Computed values

Task: estimate the GGA-PBEsol result for a two-dimensional (2D) nanosheet of Sn$_2$TiS$_6$.
Answer: theoretical smallest direct gap 0.599 eV